compound; symmetry; case; functional; remark; theoretical band gap [eV]
Ca₇MgGe₁₆O₄₀; P1, no. 1; -; DFT-HSE06; -; 4.60
V4C; I41/amd; -; DFT-r2SCAN; -; 0.00
Hg₂CdSe₂S; P3m1, no. 156; -; DFT-HSE06; -; 0.35
Dy6MoO12; R-3; -; DFT-HSE06; 4f levels left out; 3.52
magnesium tungsten oxide (Mg₂WO₅); Cmcm, no. 63; start: r²SCAN; GW (G₀W₀@r²SCAN); -; 4.73
sulvanite-type Cu₃NbS₄; -; -; DFT-HSE06; -; 2.68
rubidium copper oxide (RbCuO); I4/mmm, no. 139; -; DFT-HSE06; -; 2.69
barium dysprosium copper telluride (BaDyCuTe₃); Cmcm, no. 63; -; DFT-HSE06; 4f levels left out; 1.11
Lu₂Ni₂Al intermetallic; Immm, no. 71; -; r²SCAN+rVV10; -; 0.00
Zr2CH; P3m1; no spin; DFT-r2SCAN; -; 0.00
NaSi₂N₃; Cmc2₁, no. 36; -; DFT-HSE06; -; 5.76
bismuth gallium oxide (Bi₂GaO₅); C2/c, no. 15; -; DFT-HSE06; -; 0.00